DFT results

PBEsol+DMFT run on B19 NbPt finished: largest long-lived d-shell local moment in the paramagnetic state = 0.181 μ_B, largest instantaneous d-shell moment m_inst = 1.743 μ_B, quasiparticle mass enhancement = 1.128
PBEsol+DMFT run on Pt2CoNi2Al3 (R3m) finished: largest long-lived d-shell local moment in the paramagnetic state = 1.537 μ_B, largest instantaneous d-shell moment m_inst = 1.828 μ_B, quasiparticle mass enhancement = 4.647
PBEsol+DMFT run on FeNiZn4CdAg (Pmmm), 1/1 superlattice finished: largest long-lived d-shell local moment in the paramagnetic state = 1.721 μ_B, largest instantaneous d-shell moment m_inst = 2.149 μ_B, quasiparticle mass enhancement = 4.001
PBEsol+DMFT run on Zr3Ti3CN2 (P31m), 1/1 superlattice finished: largest long-lived d-shell local moment in the paramagnetic state = 0.156 μ_B, largest instantaneous d-shell moment m_inst = 1.543 μ_B, quasiparticle mass enhancement = 1.100
PBEsol+DMFT run on ZrCrV4C2 (Amm2), 1/1 superlattice finished: largest long-lived d-shell local moment in the paramagnetic state = 0.342 μ_B, largest instantaneous d-shell moment m_inst = 2.059 μ_B, quasiparticle mass enhancement = 1.266
PBEsol+DMFT run on CaMnO2 (Pmmn), 2 + 2 superlattice finished: largest long-lived d-shell local moment in the paramagnetic state = 4.859 μ_B, largest instantaneous d-shell moment m_inst = 4.873 μ_B
PBEsol+DMFT run on ZrVTe4 (P-3m1), 1 + 1 superlattice finished: largest long-lived d-shell local moment in the paramagnetic state = 1.600 μ_B, largest instantaneous d-shell moment m_inst = 2.345 μ_B, quasiparticle mass enhancement = 2.561
PBEsol+DMFT run on Cr2CN (C2/m), 2/2 superlattice finished: largest long-lived d-shell local moment in the paramagnetic state = 0.361 μ_B, largest instantaneous d-shell moment m_inst = 1.911 μ_B, quasiparticle mass enhancement = 1.386
PBEsol+DMFT run on Ta2WFe (P4/mmm) finished: largest long-lived d-shell local moment in the paramagnetic state = 0.490 μ_B, largest instantaneous d-shell moment m_inst = 1.788 μ_B, quasiparticle mass enhancement = 1.328
PBEsol+DMFT run on MoPt3 (Pm-3m) finished: largest long-lived d-shell local moment in the paramagnetic state = 0.781 μ_B, largest instantaneous d-shell moment m_inst = 1.971 μ_B, quasiparticle mass enhancement = 1.366
PBEsol+DMFT run on MnCu2Ag2ZnAl2 (P4/mmm), 2/2 superlattice finished: largest long-lived d-shell local moment in the paramagnetic state = 3.357 μ_B, largest instantaneous d-shell moment m_inst = 3.519 μ_B
PBEsol+DMFT run on VNiGe (P-6m2) finished: largest long-lived d-shell local moment in the paramagnetic state = 0.700 μ_B, largest instantaneous d-shell moment m_inst = 2.036 μ_B, quasiparticle mass enhancement = 1.640
PBEsol+DMFT run on TaTiCo2 (Pmmm), 3 + 3 superlattice finished: largest long-lived d-shell local moment in the paramagnetic state = 0.513 μ_B, largest instantaneous d-shell moment m_inst = 1.619 μ_B, quasiparticle mass enhancement = 1.619
PBEsol+DMFT run on ZnCoPd6 (P-3m1), 2/2 superlattice finished: largest long-lived d-shell local moment in the paramagnetic state = 1.872 μ_B, largest instantaneous d-shell moment m_inst = 1.999 μ_B
PBEsol+DMFT run on Cr2HfZrTa2C6 (Pmm2), 1/1 superlattice finished: largest long-lived d-shell local moment in the paramagnetic state = 1.686 μ_B, largest instantaneous d-shell moment m_inst = 2.423 μ_B
PBEsol+DMFT run on Pt2Pd2Ni2AlGa (Pmmm), 2 + 2 superlattice finished: largest long-lived d-shell local moment in the paramagnetic state = 0.449 μ_B, largest instantaneous d-shell moment m_inst = 1.042 μ_B, quasiparticle mass enhancement = 2.004